Calculated properties

1. C13H10N4O4 [P-1, No. 2]: DFT-HSE06 theoretical smallest direct gap 2.75 eV, theoretical band-gap energy (incl. SOC) 2.72 eV
2. Sc2SnS [R-3m, No. 166]: DFT-r2SCAN main component Vzz of the EFG tensor at S 0.15 ×10²¹ V/m², asymmetry parameter of the electric field gradient at S 0.00, magnitude of the S quadrupole coupling constant 0.247 MHz, frequency of the uppermost S NQR line 0.124 MHz
3. FeRhPtCu [F-43m]: DFT-r2SCAN C11 269 GPa, C12 196 GPa, C44 135 GPa
4. SrCa2LaAg4 [R-3m, No. 166]: DFT-r2SCAN position of the reflectivity dip 670 nm, R at the reflectance dip 35 %
5. BaSrPd2In4 [Amm2, No. 38]: DFT-r2SCAN ⟨V_Bader⟩(Ba) 27.3 Å3, ⟨V_Bader⟩(Sr) 20.8 Å3, ⟨V_Bader⟩(Pd) 24.6 Å3, ⟨V_Bader⟩(In) 27.7 Å3
6. Sr2Ti2O5 [P4/mmm]: r²SCAN+U density ρ 4.94 g/cm³
7. La5AsTe5 [C2/m, No. 12]: r²SCAN+rVV10 ωp 2.87 eV, square root of the mean-square Fermi velocity 5.41 ×10⁵ m/s, product of resistivity and mean free path 33.2 ×10⁻¹⁶ Ω m², minimum plasma frequency 2.50 eV, maximum plasma energy ħω_p 3.23 eV, ρλ product along the best axis 27.3 ×10⁻¹⁶ Ω m²
8. palladium(II) oxide chloride [I4_1/amd, No. 141]: DFT-r2SCAN conduction-band density-of-states effective mass 4.7 mₑ, conduction band effective density of states Nc at 300 K 2.5e+20 cm⁻³, energy offset of the second conduction band from the first 0.54 eV, hole effective mass 1.8 mₑ, valence band DOS mass 2.9 mₑ, valence band effective density of states Nv at 300 K 1.2e+20 cm⁻³
9. NdRu2B2 [Fddd, No. 70]: DFT-r2SCAN modulus of rigidity 60.2 GPa, Young modulus 163 GPa, Poisson ratio 0.35, density ρ 8.26 g/cm³, inverse volume compressibility 185 GPa, elastic anisotropy (universal index) 0.70
10. SrCaPd2Sn4 [Amm2, No. 38]: DFT-r2SCAN ⟨ε2^inter⟩ (800–2500 nm) 21
11. RbCeHgSe3 [Cmcm, No. 63]: r²SCAN+rVV10 maximum spin moment within an atomic sphere 1.02 μB, avg. spin splitting (VBM − 1 eV to VBM) 0.000 eV, avg. spin splitting (CBM to CBM + 1 eV) 0.006 eV, stabilization energy of the best altermagnetic state over the best competing magnetic state 0.0 meV per magnetic atom
12. Sr2CaRh3O8 [R3m, No. 160]: DFT-r2SCAN Rh 4d PDOS per atom integrated over occupied states 7.2, normalized first moment of the occupied Rh 4d projected density of states about the VBM -2.76 eV, O 2p PDOS per atom integrated over occupied states 5.0, normalized first moment of the occupied O 2p projected density of states about the VBM -3.94 eV